Simulation summary

Formula; Space group; System; Method; Remark; Result
TiBe3; C2/m; neutral titanium monovacancy (VTi) (16-fold site), supercell size: 36 atoms, chemical potential limit: Be-rich; PET-OMat-S (machine-learned potential); -; formation energy E_f 2.00 eV
ordered SiAs0.5P0.5; -; atomically thin sheet; PBE; -; calculated bandgap energy 1.77 eV
SnInAg; Cm; -; PBE; -; calculated bandgap energy 0.00 eV
(11-20)-oriented ordered Cd0.25Zn0.75O surface; P3m1; 8.2 Å thin film; PBE+D3(BJ); doubtful: it includes the strain energy of another functional's geometry; E_surf 1.02 J m⁻²
Tl2BiSbSe4; C2/m; (010) surface, 8.4 Å film; PBEsol; -; CBM depth below vacuum 3.60 eV
Zn2CdO3; P3m1; tin replacing cadmium (SnCd), sublattice concentration 1/4; HSE06+D3(BJ); -; "calculated widest gap in the density of states around EF 1.166 eV; calculated electronic gap between occupied and empty levels 1.166 eV"
ordered SnS0.5Se0.5; -; atomically thin sheet; PBE; doubtful; ionization potential 4.55 eV
EuGe2-type strontium digermanide; -; neutral germanium monovacancy (VGe), supercell of 27 atoms; PBEsol; -; "mean radial displacement of the defect's first coordination shell (positive outward) -0.397 Å; maximum change in position of a host atom 0.440 Å"
(110)-oriented ordered Mg0.5Zn0.5O surface; P4/mmm; 12.7 Å thin film; r2SCAN; -; ionization potential 4.62 eV
(100)-oriented PbSiO4 surface; Pmn21; 6.0 Å thin film; MACE-MPA-0+D3(BJ) (machine-learned potential); -; E_surf 0.37 J m⁻²
(110)-oriented germanium disulphide-II surface; -; 7.9 Å thin film; PET-OMat-S (machine-learned potential); -; E_surf 0.46 J m⁻²
Sn2ZrHfS8; Pm; atomically thin sheet, 1 layer thick; HSE06@PBE; -; calculated direct band gap 2.610 eV
Ru3Sb; Pm-3m; (111) surface, 4.5 Å film; MACE-MPA-0 (machine-learned potential); -; E_surf 1.25 J m⁻²
γ-gallium monoselenide; -; atomically thin sheet, 1 layer thick; r2SCAN+D3(BJ); -; cleavage energy 0.26 J m⁻²
PtPdSTe; Pmm2; -; AM05; doubtful: it includes the strain energy of another functional's geometry; formation energy from the elements -0.19 eV/atom
(001)-oriented monoclinic hafnium dioxide surface; P21/c; 10.3 Å thin film; LDA; -; ionization potential 7.42 eV
HfTa4C5 (tetratantalum hafnium pentacarbide); C2/m; neutral tantalum monovacancy (VTa) (site 2 of 2), supercell of 30 atoms; optB88-vdW; -; density of states within about 0.4 eV of the Fermi energy 0.251 states/eV per atom
Mo3VN4; P63/mmc; -; r2SCAN; -; density of states within about 0.4 eV of the Fermi energy 0.466 states/eV per atom
(110)-oriented Al5Ni4Pt surface; P4/mmm; 6.1 Å thin film; PBE; -; density of states within about 0.2 eV of the Fermi energy 0.464 states/eV per atom
normal spinel dimagnesium titanate; -; neutral magnesium antisite on the titanium site (MgTi), supercell of 28 atoms; PBE; -; "calculated widest gap in the density of states around EF 3.761 eV; calculated electronic gap between occupied and empty levels 0.049 eV"
IrNi3; R-3m; (11-20) surface, 6.5 Å film; optB88-vdW; -; work function 4.51 eV
Cs3KAg4Ti2Te8; Amm2; -; r2SCAN; -; "hole effective mass mh* harmonically averaged over directions 0.438 m_e; energy of mixing ΔE_mix (reference states: Cs2Ag2TiTe4 and K2Ag2TiTe4, both in space group P42/mcm) 2.463 meV per atom"
(11-20)-oriented ordered HgS0.5Te0.5 surface; P3m1; 6.6 Å thin film; PBEsol; -; ionization potential 5.44 eV
(010)-oriented Pd2RhIr surface; C2/m; 8.1 Å thin film; LDA; doubtful: it includes the strain energy of another functional's geometry; E_surf 2.88 J m⁻²